Computed values

| Formula | Case | Method | Remark | Result |
|---|---|---|---|---|
| InGaZnO4 quenched into the amorphous state at 3 K ps⁻¹ | hydroxyl's O at an O vacancy holding two H (charge +2) | r²SCAN ΔSCF | a learned potential made the glass; without the cell's charged background, about 0.2 eV higher per unit of positive charge; some sites include a lasting rearrangement of the glass | avg. ΔBE(O 1s) (7 sites, vs. mean O BE of the defect-free film) 1.40 eV; lowest O 1s core-level shift among 7 sites, relative to the mean O 1s binding energy of the defect-free film 0.65 eV; shift in O 1s core-electron binding energy (ΔCEBE) from the O average of the film without defects, maximum of 7 sites 1.95 eV |
| silanol-terminated SiO2 (α-cristobalite, (101) face) with 4.9 single ≡Si–OH sites per nm² | O atom (in a molecule with no bond to the surface; bonded to H and S; donating an H bond to O) of intact adsorbed MeSO3H, θ = 0.61 nm⁻² | r²SCAN ΔSCF on r²SCAN+rVV10 geometries | not checked against measurements | core-level O 1s binding-energy shift (relative to O bonded to H and S in gaseous MeSO3H) -1.12 eV; initial-state part of the O 1s shift (relative to O bonded to H and S in gaseous MeSO3H) -0.24 eV; final-state (screening) part of the O 1s shift (relative to O bonded to H and S in gaseous MeSO3H) -0.88 eV |
| amorphous HfO2 with 6.7 OH per nm² | O atom (bonded to Mo) of intact adsorbed MoOCl4, coverage 0.84 per nm² | HSE06 ΔSCF on r²SCAN+rVV10 geometries | not checked against measurements; one small patch, and a learned potential made the glass; at best metastable, as a reacted form is lower; a bond of the surface opens; less sure, as electrons probably drifted into a level that the hole pulls down | O 1s binding energy minus that of O bonded to Mo in gaseous MoOCl4 -2.77 eV |
| hydroxylated (0001) surface of hexagonal La2O3 with 10.0 OH groups per nm² | surface O atom (bonded to 4 La; 3.4 Å below the adsorbate-free surface's top heavy atom) beside the adsorbed product of the step O-H* + MoO2Cl2 → O-MoO2Cl* + HCl, θ = 0.83 nm⁻² | r²SCAN ΔSCF on r²SCAN+rVV10 geometries | its lab check passed, but had no case like this; one of several forms of this termination; the surface is metastable, as it has a lower form; the substrate's O line converged slowly; the product may have lower forms; a little less sure, as it converged slowly | oxygen 1s core-electron binding energy shift (ΔCEBE) from the same level in the substrate -0.56 eV; final-state (screening) contribution to the O 1s binding energy shift from the substrate line -0.20 eV |